When the (100) surface of Ba3As4 (space group Fdd2) (ending in As over As and 3 Ba) is calculated with r2SCAN+rVV10, the height of occupied surface states above the valence-band maximum (VBM) is 0.25 eV and the directionally averaged tensile surface stress is -0.8 N/m.

When a (100)-oriented surface of orthorhombic Sr2ZnHfS5 (space group Cmc21) (a half-occupied layer of Sr2ZnHfS5 termination above Sr2ZnHfS5) is calculated with r²SCAN, the height of occupied surface states above the valence-band maximum (VBM) is 0.27 eV and the directionally averaged tensile surface stress is 0.1 N/m.

When a (110)-oriented surface of orthorhombic Mg2TaN3 (space group Cmc21) (MgN termination above MgTaN) is calculated with r²SCAN, the height of occupied surface states above the valence-band maximum (VBM) is 0.61 eV, the onset of empty surface states below the bulk CB edge is 1.10 eV and the directionally averaged tensile surface stress is -1.2 N/m.

When a (10-1)-oriented surface of monoclinic sodium tetrahydroxozincate(II) (Na2Zn(OH)4) (space group P21/c) (NaO termination above H) is calculated with r²SCAN, the height of occupied surface states above the valence-band maximum (VBM) is 0.15 eV and the directionally averaged tensile surface stress is 0.1 N/m.

When a (011)-oriented surface of monoclinic BaIn2O4 (space group P21/c) (O (out of BaIn2O2) termination above BaIn2O (out of BaIn2O2) and 2 O) is calculated with r²SCAN, the height of occupied surface states above the valence-band maximum (VBM) is 0.42 eV and the directionally averaged tensile surface stress is 0.3 N/m.

We ran r2SCAN+U on a (010)-oriented surface of monoclinic CaV2O4 (space group P21/c) (O termination above O and Ca) and found that its height of occupied surface states above the valence-band maximum (VBM) is 0.64 eV, its onset of empty surface states below the bulk CB edge is 0.20 eV and its directionally averaged tensile surface stress is 0.2 N/m.

We ran r²SCAN on the (110) surface of Sr2CeO4 (space group Pbam) (ending in Sr over O) and found that its height of occupied surface states above the valence-band maximum (VBM) is 0.21 eV and its directionally averaged tensile surface stress is -0.2 N/m.

When the (11-20) surface of MgSnF6 (space group R-3) (ending in half a plane of F over half a plane of F and F) is calculated with r²SCAN, the height of occupied surface states above the valence-band maximum (VBM) is 1.91 eV and the directionally averaged tensile surface stress is 0.1 N/m.